Relaxed structures from a DFT study of the etch step *PdCl + *Cl → PdCl2(g) (the Pd is an adatom, and takes Cl from the terrace) on Pd(111) with 3.8 Cl per nm² on its terrace

They can include metastable forms and reference structures, such as a clean host or a free molecule. Learned potentials proposed many of the starting structures, and made any amorphous part.

A slab (Cl5Pd65, net moment 26.7 μB), relaxed in r2SCAN+rVV10 with the first 32 atoms held:
70
Lattice="11.0037 0 0 -5.5019 9.5295 0 0 0 22.5" pbc="T T F"
Pd 0 1.589 6
Pd 2.751 1.589 6
Pd 5.503 1.589 6
Pd 8.254 1.589 6
Pd -1.375 3.971 6
Pd 1.375 3.971 6
Pd 4.127 3.971 6
Pd 6.878 3.971 6
Pd -2.751 6.354 6
Pd 0 6.354 6
Pd 2.751 6.354 6
Pd 5.503 6.354 6
Pd -4.127 8.736 6
Pd -1.376 8.736 6
Pd 1.375 8.736 6
Pd 4.127 8.736 6
Pd 1.375 0.794 8.246
Pd 4.127 0.794 8.246
Pd 6.878 0.794 8.246
Pd 9.629 0.794 8.246
Pd 0 3.177 8.246
Pd 2.751 3.177 8.246
Pd 5.503 3.177 8.246
Pd 8.254 3.177 8.246
Pd -1.375 5.559 8.246
Pd 1.375 5.559 8.246
Pd 4.127 5.559 8.246
Pd 6.878 5.559 8.246
Pd -2.751 7.942 8.246
Pd 0 7.942 8.246
Pd 2.751 7.942 8.246
Pd 5.503 7.942 8.246
Pd 2.757 0.011 10.477
Pd 8.239 0.01 10.531
Pd 1.368 2.365 10.509
Pd 4.132 2.383 10.468
Pd 6.88 2.374 10.476
Pd 9.629 2.378 10.478
Pd -0.011 4.74 10.484
Pd -2.751 4.778 10.488
Pd 2.758 4.754 10.473
Pd 5.503 4.753 10.502
Pd -4.126 7.15 10.457
Pd -1.374 7.152 10.458
Pd 1.379 7.159 10.452
Pd 4.125 7.17 10.481
Pd -5.493 9.524 10.488
Pd 0.006 9.524 10.536
Pd -0.013 6.362 12.646
Pd 8.247 1.552 12.739
Pd 6.832 3.999 12.717
Pd -2.757 6.315 12.716
Pd 2.796 6.36 12.663
Pd 5.498 6.351 12.703
Pd -4.141 8.747 12.717
Pd -1.331 8.751 12.728
Pd 0.045 1.618 12.762
Pd 2.751 1.619 12.753
Pd 5.52 1.582 12.752
Pd -1.315 3.999 12.758
Pd 1.383 3.998 12.75
Pd 4.101 4.01 12.785
Pd 1.395 8.701 12.841
Pd 4.144 8.695 12.766
Cl 4.158 2.401 14.644
Cl 8.216 3.288 14.562
Cl -2.706 7.89 14.564
Cl 10.37 0.37 14.696
Pd 1.385 5.814 14.731
Cl 1.33 8.12 15.168

A slab (Cl5Pd65, net moment 26.9 μB), relaxed in r2SCAN+rVV10 with the first 32 atoms held:
70
Lattice="11.0037 0 0 -5.5019 9.5295 0 0 0 22.5" pbc="T T F"
Pd 0 1.589 6
Pd 2.751 1.589 6
Pd 5.503 1.589 6
Pd 8.254 1.589 6
Pd -1.375 3.971 6
Pd 1.375 3.971 6
Pd 4.127 3.971 6
Pd 6.878 3.971 6
Pd -2.751 6.354 6
Pd 0 6.354 6
Pd 2.751 6.354 6
Pd 5.503 6.354 6
Pd -4.127 8.736 6
Pd -1.376 8.736 6
Pd 1.375 8.736 6
Pd 4.127 8.736 6
Pd 1.375 0.794 8.246
Pd 4.127 0.794 8.246
Pd 6.878 0.794 8.246
Pd 9.629 0.794 8.246
Pd 0 3.177 8.246
Pd 2.751 3.177 8.246
Pd 5.503 3.177 8.246
Pd 8.254 3.177 8.246
Pd -1.375 5.559 8.246
Pd 1.375 5.559 8.246
Pd 4.127 5.559 8.246
Pd 6.878 5.559 8.246
Pd -2.751 7.942 8.246
Pd 0 7.942 8.246
Pd 2.751 7.942 8.246
Pd 5.503 7.942 8.246
Pd 2.749 4.772 10.44
Pd 11 -0.001 10.478
Pd 1.376 2.361 10.483
Pd 4.119 2.365 10.464
Pd 6.882 2.384 10.495
Pd 9.628 2.377 10.461
Pd -2.742 4.768 10.469
Pd -0.014 4.785 10.5
Pd 5.512 4.77 10.455
Pd -1.394 7.149 10.5
Pd 1.375 7.145 10.475
Pd 4.141 7.14 10.501
Pd -4.125 7.159 10.48
Pd -0.002 9.52 10.465
Pd 2.742 9.514 10.538
Pd 2.751 0.002 10.563
Pd 4.168 3.966 12.636
Pd 0.023 1.611 12.741
Pd 5.497 1.578 12.705
Pd 6.877 3.91 12.704
Pd -1.357 3.976 12.738
Pd 1.365 3.978 12.653
Pd 5.458 6.338 12.744
Pd -2.715 6.372 12.73
Pd 2.771 1.633 12.839
Pd 8.242 1.571 12.766
Pd 0.025 6.309 12.753
Pd 2.75 6.335 12.756
Pd 1.409 8.747 12.754
Pd 4.098 8.736 12.76
Pd -4.109 8.782 12.77
Pd -1.407 8.772 12.762
Cl 9.497 2.476 14.641
Cl 6.983 5.425 14.569
Cl 0.007 7.948 14.58
Pd 2.783 4.467 14.73
Cl 5.475 8.595 14.691
Cl 2.844 2.166 15.181

A slab (Cl5Pd65, net moment 26.8 μB), relaxed in r2SCAN+rVV10 with the first 32 atoms held:
70
Lattice="11.0037 0 0 -5.5019 9.5295 0 0 0 22.5" pbc="T T F"
Pd 0 1.589 6
Pd 2.751 1.589 6
Pd 5.503 1.589 6
Pd 8.254 1.589 6
Pd -1.375 3.971 6
Pd 1.375 3.971 6
Pd 4.127 3.971 6
Pd 6.878 3.971 6
Pd -2.751 6.354 6
Pd 0 6.354 6
Pd 2.751 6.354 6
Pd 5.503 6.354 6
Pd -4.127 8.736 6
Pd -1.376 8.736 6
Pd 1.375 8.736 6
Pd 4.127 8.736 6
Pd 1.375 0.794 8.246
Pd 4.127 0.794 8.246
Pd 6.878 0.794 8.246
Pd 9.629 0.794 8.246
Pd 0 3.177 8.246
Pd 2.751 3.177 8.246
Pd 5.503 3.177 8.246
Pd 8.254 3.177 8.246
Pd -1.375 5.559 8.246
Pd 1.375 5.559 8.246
Pd 4.127 5.559 8.246
Pd 6.878 5.559 8.246
Pd -2.751 7.942 8.246
Pd 0 7.942 8.246
Pd 2.751 7.942 8.246
Pd 5.503 7.942 8.246
Pd 2.757 0.011 10.477
Pd 8.241 0.01 10.53
Pd -1.374 2.378 10.479
Pd 1.367 2.366 10.508
Pd 4.131 2.383 10.467
Pd 6.88 2.373 10.476
Pd -0.011 4.742 10.483
Pd -2.751 4.779 10.488
Pd 2.758 4.755 10.472
Pd 5.503 4.753 10.502
Pd -4.126 7.15 10.456
Pd -1.373 7.152 10.458
Pd 1.38 7.159 10.453
Pd 4.125 7.17 10.481
Pd -5.492 9.525 10.487
Pd 0.006 9.524 10.537
Pd -0.014 6.361 12.649
Pd 8.247 1.553 12.739
Pd 6.832 3.998 12.717
Pd -2.758 6.315 12.716
Pd 5.497 6.35 12.702
Pd 2.796 6.359 12.665
Pd -4.141 8.747 12.716
Pd -1.33 8.751 12.727
Pd 0.045 1.618 12.763
Pd 2.751 1.619 12.753
Pd 5.52 1.582 12.751
Pd -1.315 3.999 12.759
Pd 1.382 3.998 12.751
Pd 4.101 4.01 12.786
Pd 1.397 8.7 12.842
Pd 4.145 8.695 12.765
Cl 4.165 2.398 14.646
Cl 8.214 3.293 14.565
Cl -2.704 7.894 14.563
Cl 10.373 0.368 14.695
Pd 1.383 5.815 14.733
Cl 1.33 8.12 15.17

A slab (Cl3Pd64, net moment 25.6 μB), relaxed in r2SCAN+rVV10 with the first 32 atoms held:
67
Lattice="11.0037 0 0 -5.5019 9.5295 0 0 0 22.5" pbc="T T F"
Pd 0 1.589 6
Pd 2.751 1.589 6
Pd 5.503 1.589 6
Pd 8.254 1.589 6
Pd -1.375 3.971 6
Pd 1.375 3.971 6
Pd 4.127 3.971 6
Pd 6.878 3.971 6
Pd -2.751 6.354 6
Pd 0 6.354 6
Pd 2.751 6.354 6
Pd 5.503 6.354 6
Pd -4.127 8.736 6
Pd -1.376 8.736 6
Pd 1.375 8.736 6
Pd 4.127 8.736 6
Pd 1.375 0.794 8.246
Pd 4.127 0.794 8.246
Pd 6.878 0.794 8.246
Pd 9.629 0.794 8.246
Pd 0 3.177 8.246
Pd 2.751 3.177 8.246
Pd 5.503 3.177 8.246
Pd 8.254 3.177 8.246
Pd -1.375 5.559 8.246
Pd 1.375 5.559 8.246
Pd 4.127 5.559 8.246
Pd 6.878 5.559 8.246
Pd -2.751 7.942 8.246
Pd 0 7.942 8.246
Pd 2.751 7.942 8.246
Pd 5.503 7.942 8.246
Pd 8.256 0.017 10.495
Pd -1.37 2.383 10.48
Pd 1.361 2.377 10.496
Pd 4.127 2.383 10.46
Pd 6.885 2.38 10.466
Pd -2.748 4.781 10.494
Pd -0.014 4.754 10.497
Pd 2.75 4.765 10.46
Pd 5.516 4.755 10.487
Pd -4.126 7.146 10.47
Pd -1.373 7.148 10.471
Pd 1.377 7.147 10.459
Pd 4.122 7.165 10.489
Pd -5.489 9.521 10.494
Pd -2.748 9.528 10.473
Pd -0.013 9.52 10.495
Pd 8.232 1.542 12.736
Pd 2.79 1.617 12.715
Pd 5.502 1.598 12.712
Pd -1.304 3.993 12.749
Pd 1.413 3.983 12.727
Pd 4.106 3.974 12.72
Pd 6.811 3.989 12.73
Pd -2.738 6.308 12.725
Pd 2.749 6.332 12.722
Pd 5.472 6.33 12.711
Pd 0.047 6.357 12.716
Pd -4.134 8.744 12.73
Pd 1.391 8.712 12.719
Pd -1.303 8.767 12.745
Pd 0.063 1.607 12.76
Pd 4.121 8.674 12.761
Cl 8.21 3.289 14.551
Cl -2.65 7.903 14.562
Cl 10.343 0.342 14.683

A slab (Cl3Pd64, net moment 25.6 μB), relaxed in r2SCAN+rVV10 with the first 32 atoms held:
67
Lattice="11.0037 0 0 -5.5019 9.5295 0 0 0 22.5" pbc="T T F"
Pd 0 1.589 6
Pd 2.751 1.589 6
Pd 5.503 1.589 6
Pd 8.254 1.589 6
Pd -1.375 3.971 6
Pd 1.375 3.971 6
Pd 4.127 3.971 6
Pd 6.878 3.971 6
Pd -2.751 6.354 6
Pd 0 6.354 6
Pd 2.751 6.354 6
Pd 5.503 6.354 6
Pd -4.127 8.736 6
Pd -1.376 8.736 6
Pd 1.375 8.736 6
Pd 4.127 8.736 6
Pd 1.375 0.794 8.246
Pd 4.127 0.794 8.246
Pd 6.878 0.794 8.246
Pd 9.629 0.794 8.246
Pd 0 3.177 8.246
Pd 2.751 3.177 8.246
Pd 5.503 3.177 8.246
Pd 8.254 3.177 8.246
Pd -1.375 5.559 8.246
Pd 1.375 5.559 8.246
Pd 4.127 5.559 8.246
Pd 6.878 5.559 8.246
Pd -2.751 7.942 8.246
Pd 0 7.942 8.246
Pd 2.751 7.942 8.246
Pd 5.503 7.942 8.246
Pd 0.001 0.02 10.492
Pd 5.503 -0.001 10.467
Pd -1.375 2.384 10.466
Pd 1.378 2.384 10.466
Pd 4.128 2.383 10.458
Pd 6.879 2.383 10.458
Pd -2.735 4.753 10.493
Pd 0.001 4.783 10.499
Pd 2.737 4.753 10.493
Pd 5.503 4.784 10.492
Pd -4.127 7.149 10.467
Pd -1.373 7.149 10.47
Pd 1.377 7.149 10.47
Pd 4.131 7.15 10.466
Pd -2.75 9.51 10.523
Pd 2.752 9.51 10.523
Pd 0.004 1.554 12.726
Pd 2.778 1.614 12.714
Pd 5.505 1.612 12.711
Pd 8.232 1.614 12.714
Pd -1.437 3.985 12.748
Pd 1.443 3.985 12.747
Pd 4.147 3.952 12.725
Pd 6.862 3.952 12.724
Pd -2.764 6.347 12.702
Pd 0.003 6.308 12.731
Pd 2.771 6.348 12.703
Pd 5.505 6.281 12.745
Pd -4.08 8.752 12.747
Pd -1.403 8.775 12.749
Pd 1.41 8.774 12.749
Pd 4.088 8.753 12.748
Cl 0.004 3.18 14.558
Cl 5.509 7.928 14.556
Cl 0.003 7.95 14.558

A slab (Cl3Pd64, net moment 25.5 μB), relaxed in r2SCAN+rVV10 with the first 32 atoms held:
67
Lattice="11.0037 0 0 -5.5019 9.5295 0 0 0 22.5" pbc="T T F"
Pd 0 1.589 6
Pd 2.751 1.589 6
Pd 5.503 1.589 6
Pd 8.254 1.589 6
Pd -1.375 3.971 6
Pd 1.375 3.971 6
Pd 4.127 3.971 6
Pd 6.878 3.971 6
Pd -2.751 6.354 6
Pd 0 6.354 6
Pd 2.751 6.354 6
Pd 5.503 6.354 6
Pd -4.127 8.736 6
Pd -1.376 8.736 6
Pd 1.375 8.736 6
Pd 4.127 8.736 6
Pd 1.375 0.794 8.246
Pd 4.127 0.794 8.246
Pd 6.878 0.794 8.246
Pd 9.629 0.794 8.246
Pd 0 3.177 8.246
Pd 2.751 3.177 8.246
Pd 5.503 3.177 8.246
Pd 8.254 3.177 8.246
Pd -1.375 5.559 8.246
Pd 1.375 5.559 8.246
Pd 4.127 5.559 8.246
Pd 6.878 5.559 8.246
Pd -2.751 7.942 8.246
Pd 0 7.942 8.246
Pd 2.751 7.942 8.246
Pd 5.503 7.942 8.246
Pd 0.002 0.001 10.468
Pd 2.752 -0.001 10.465
Pd 5.504 0.019 10.493
Pd 8.255 0 10.462
Pd -1.358 2.372 10.493
Pd 1.375 2.401 10.495
Pd 4.112 2.372 10.495
Pd 6.877 2.382 10.468
Pd 0.001 4.766 10.464
Pd 2.769 4.757 10.496
Pd 5.504 4.764 10.465
Pd 8.236 4.756 10.49
Pd -1.359 7.136 10.49
Pd 1.377 7.146 10.467
Pd 4.111 7.138 10.493
Pd -4.124 7.167 10.49
Pd 5.527 1.524 12.747
Pd -0.063 1.599 12.747
Pd 2.794 1.587 12.73
Pd 8.249 1.579 12.711
Pd 1.358 3.935 12.729
Pd -1.384 3.979 12.712
Pd 4.11 4.004 12.73
Pd 6.936 3.998 12.745
Pd -2.748 6.352 12.723
Pd -0.05 6.385 12.745
Pd 2.797 6.403 12.747
Pd 5.518 6.357 12.713
Pd -4.126 8.673 12.745
Pd -1.375 8.72 12.713
Pd 1.389 8.732 12.713
Pd 4.125 8.745 12.713
Cl 1.367 0.78 14.558
Cl 5.526 3.169 14.556
Cl 1.373 5.574 14.555

A slab (Cl5Pd65, net moment 26.7 μB), relaxed in r2SCAN+rVV10 with the first 32 atoms held:
70
Lattice="11.0037 0 0 -5.5019 9.5295 0 0 0 22.5" pbc="T T F"
Pd 0 1.589 6
Pd 2.751 1.589 6
Pd 5.503 1.589 6
Pd 8.254 1.589 6
Pd -1.375 3.971 6
Pd 1.375 3.971 6
Pd 4.127 3.971 6
Pd 6.878 3.971 6
Pd -2.751 6.354 6
Pd 0 6.354 6
Pd 2.751 6.354 6
Pd 5.503 6.354 6
Pd -4.127 8.736 6
Pd -1.376 8.736 6
Pd 1.375 8.736 6
Pd 4.127 8.736 6
Pd 1.375 0.794 8.246
Pd 4.127 0.794 8.246
Pd 6.878 0.794 8.246
Pd 9.629 0.794 8.246
Pd 0 3.177 8.246
Pd 2.751 3.177 8.246
Pd 5.503 3.177 8.246
Pd 8.254 3.177 8.246
Pd -1.375 5.559 8.246
Pd 1.375 5.559 8.246
Pd 4.127 5.559 8.246
Pd 6.878 5.559 8.246
Pd -2.751 7.942 8.246
Pd 0 7.942 8.246
Pd 2.751 7.942 8.246
Pd 5.503 7.942 8.246
Pd 2.749 0.009 10.475
Pd 8.256 0.02 10.491
Pd -1.375 2.381 10.459
Pd 1.375 2.394 10.47
Pd 4.133 2.381 10.468
Pd 6.868 2.377 10.483
Pd 5.508 4.748 10.509
Pd -2.755 4.781 10.487
Pd -0.009 4.754 10.49
Pd 2.749 4.782 10.502
Pd -4.127 7.149 10.464
Pd 4.126 7.149 10.463
Pd -1.374 7.152 10.463
Pd 1.381 7.153 10.461
Pd 0.001 9.515 10.527
Pd 5.503 9.512 10.523
Pd 0.02 1.601 12.713
Pd 2.739 1.571 12.702
Pd 8.273 1.555 12.726
Pd -1.319 3.992 12.718
Pd 4.142 3.97 12.744
Pd -2.753 6.31 12.72
Pd 2.768 6.298 12.734
Pd 0.013 6.358 12.695
Pd 5.498 6.353 12.704
Pd -1.343 8.743 12.741
Pd 1.347 8.744 12.741
Pd -4.157 8.757 12.75
Pd 4.172 8.751 12.747
Pd 5.5 1.596 12.76
Pd 1.376 3.974 12.754
Pd 6.841 3.992 12.751
Cl 8.319 3.205 14.551
Cl -2.773 7.909 14.565
Cl 2.769 7.942 14.56
Pd 3.26 2.823 14.964
Cl 5.158 1.543 15.103
Cl 1.309 4.039 15.112

A slab (Cl5Pd65, net moment 26.8 μB), relaxed in r2SCAN+rVV10 with the first 32 atoms held:
70
Lattice="11.0037 0 0 -5.5019 9.5295 0 0 0 22.5" pbc="T T F"
Pd 0 1.589 6
Pd 2.751 1.589 6
Pd 5.503 1.589 6
Pd 8.254 1.589 6
Pd -1.375 3.971 6
Pd 1.375 3.971 6
Pd 4.127 3.971 6
Pd 6.878 3.971 6
Pd -2.751 6.354 6
Pd 0 6.354 6
Pd 2.751 6.354 6
Pd 5.503 6.354 6
Pd -4.127 8.736 6
Pd -1.376 8.736 6
Pd 1.375 8.736 6
Pd 4.127 8.736 6
Pd 1.375 0.794 8.246
Pd 4.127 0.794 8.246
Pd 6.878 0.794 8.246
Pd 9.629 0.794 8.246
Pd 0 3.177 8.246
Pd 2.751 3.177 8.246
Pd 5.503 3.177 8.246
Pd 8.254 3.177 8.246
Pd -1.375 5.559 8.246
Pd 1.375 5.559 8.246
Pd 4.127 5.559 8.246
Pd 6.878 5.559 8.246
Pd -2.751 7.942 8.246
Pd 0 7.942 8.246
Pd 2.751 7.942 8.246
Pd 5.503 7.942 8.246
Pd 2.754 0.007 10.46
Pd 5.505 0.006 10.46
Pd 8.254 0.001 10.465
Pd 11 0.003 10.467
Pd 1.374 2.374 10.535
Pd 4.128 2.39 10.483
Pd 9.628 2.38 10.466
Pd 0.003 4.772 10.471
Pd 2.754 4.764 10.468
Pd 5.497 4.761 10.483
Pd 8.25 4.759 10.459
Pd 1.371 7.142 10.472
Pd 6.874 7.141 10.46
Pd -1.387 7.155 10.508
Pd 4.134 7.154 10.536
Pd 6.876 2.383 10.552
Pd -1.352 3.966 12.697
Pd 1.376 3.96 12.733
Pd 0.01 6.348 12.748
Pd -2.703 6.368 12.715
Pd 2.76 6.36 12.734
Pd -4.127 8.735 12.685
Pd -1.366 8.686 12.715
Pd 1.39 8.718 12.697
Pd 4.125 8.692 12.75
Pd 0.039 1.612 12.751
Pd 2.722 1.593 12.752
Pd 5.538 1.592 12.754
Pd 8.231 1.6 12.752
Pd 6.894 3.938 12.754
Pd 4.122 3.974 12.754
Pd 5.483 6.377 12.751
Cl 4.149 0.71 14.555
Cl 9.641 0.786 14.568
Cl 6.958 5.582 14.554
Pd 1.813 5.303 14.961
Cl 3.786 4.169 15.11
Cl -0.177 6.458 15.11

A slab (Cl5Pd65, net moment 27 μB), relaxed in r2SCAN+rVV10 with the first 32 atoms held:
70
Lattice="11.0037 0 0 -5.5019 9.5295 0 0 0 22.5" pbc="T T F"
Pd 0 1.589 6
Pd 2.751 1.589 6
Pd 5.503 1.589 6
Pd 8.254 1.589 6
Pd -1.375 3.971 6
Pd 1.375 3.971 6
Pd 4.127 3.971 6
Pd 6.878 3.971 6
Pd -2.751 6.354 6
Pd 0 6.354 6
Pd 2.751 6.354 6
Pd 5.503 6.354 6
Pd -4.127 8.736 6
Pd -1.376 8.736 6
Pd 1.375 8.736 6
Pd 4.127 8.736 6
Pd 1.375 0.794 8.246
Pd 4.127 0.794 8.246
Pd 6.878 0.794 8.246
Pd 9.629 0.794 8.246
Pd 0 3.177 8.246
Pd 2.751 3.177 8.246
Pd 5.503 3.177 8.246
Pd 8.254 3.177 8.246
Pd -1.375 5.559 8.246
Pd 1.375 5.559 8.246
Pd 4.127 5.559 8.246
Pd 6.878 5.559 8.246
Pd -2.751 7.942 8.246
Pd 0 7.942 8.246
Pd 2.751 7.942 8.246
Pd 5.503 7.942 8.246
Pd 2.739 0.007 10.483
Pd 8.259 0.018 10.488
Pd -1.376 2.383 10.462
Pd 1.375 2.397 10.468
Pd 4.132 2.382 10.464
Pd 6.867 2.38 10.482
Pd -2.751 4.771 10.476
Pd -0.008 4.754 10.494
Pd 2.749 4.78 10.502
Pd 5.504 4.759 10.526
Pd -4.128 7.148 10.466
Pd -1.379 7.144 10.474
Pd 1.38 7.149 10.459
Pd 4.133 7.141 10.476
Pd 0.015 9.519 10.49
Pd 5.498 9.521 10.506
Pd 0.029 1.597 12.71
Pd 2.738 1.56 12.701
Pd 5.493 1.579 12.745
Pd 8.274 1.552 12.724
Pd -1.32 4.004 12.723
Pd 4.136 3.955 12.748
Pd 6.848 3.982 12.738
Pd 2.759 6.299 12.731
Pd -2.72 6.362 12.743
Pd 0.006 6.369 12.704
Pd -1.37 8.733 12.714
Pd 1.333 8.742 12.728
Pd 4.175 8.761 12.729
Pd 1.373 3.972 12.759
Pd 5.499 6.341 12.755
Pd -4.099 8.759 12.764
Cl 8.315 3.19 14.546
Cl 2.751 7.942 14.549
Cl -4.121 7.177 14.628
Pd 3.286 2.755 14.967
Cl 5.114 1.368 15.079
Cl 1.385 4.046 15.119
